Calculated properties

Slip by 1/2[1-11] on the (110) plane in RuSi (Pm-3m) was studied in PBEsol on r²SCAN geometries (remark: not checked against measurements; the energy rises all the way to the end), where its unstable SFE with out-of-plane relaxation only equals 1527 mJ/m².
Slip by [010] on (001) in NbP (I41md) (between atomic planes 1.91 Å apart) was studied in LDA on r²SCAN geometries (remark: not checked against measurements), where its unstable SFE with out-of-plane relaxation only equals 2173 mJ/m².
Slip by 1/2[1-10] on (111) in InP (F-43m) (in the shuffle set) was studied in HSE06 on r²SCAN geometries (remark: not checked against measurements), where its unstable SFE with out-of-plane relaxation only equals 1064 mJ/m².
Within DFT-r2SCAN, slip by 1/2[1-10] on the (111) plane in Ge (Fd-3m) (shuffle-set slip, 10×10²⁰ valence-band holes per cubic centimeter) (remark: not checked against measurements) is found to have an unstable SFE with out-of-plane relaxation only of 1513 mJ/m², a u_max/u_slip on the γ-line, with relaxation only perpendicular to the slip plane of 0.5 and a theoretical shear strength from the maximum slope of the γ-surface slip path, with relaxation only perpendicular to the slip plane of 13.13 GPa.